DFT results

## Ac2Lu2Te5S (Cm)
r²SCAN results
shortest Te–neighbor distance in the first coordination shell: 2.949 Å
maximum distance from Te to its first-shell neighbors: 3.598 Å

## HgZn4SeTe4 (Cm)
HSE results
shortest Te–neighbor distance in the first coordination shell: 2.641 Å
maximum distance from Te to its first-shell neighbors: 2.818 Å

## WSeTe (C2/m)
r2SCAN+D3(BJ) results
shortest Te–neighbor distance in the first coordination shell: 2.822 Å
maximum distance from Te to its first-shell neighbors: 2.832 Å

## Ag2Ga2S3Te (C2)
HSE results
shortest Te–neighbor distance in the first coordination shell: 2.592 Å
maximum distance from Te to its first-shell neighbors: 2.780 Å

## PbGe2Te3 (Cm)
r²SCAN results
shortest Te–neighbor distance in the first coordination shell: 2.792 Å
maximum distance from Te to its first-shell neighbors: 3.616 Å

## Sc4Se3STe2 (C2)
r²SCAN results
shortest Te–neighbor distance in the first coordination shell: 2.896 Å
maximum distance from Te to its first-shell neighbors: 2.928 Å

## Zn6Te5S (Cm)
r2SCAN+D3(BJ) results
shortest Te–neighbor distance in the first coordination shell: 2.604 Å
maximum distance from Te to its first-shell neighbors: 2.829 Å

## Ac2YTl3Te6 (C2/m)
HSE results
shortest Te–neighbor distance in the first coordination shell: 3.123 Å
maximum distance from Te to its first-shell neighbors: 3.636 Å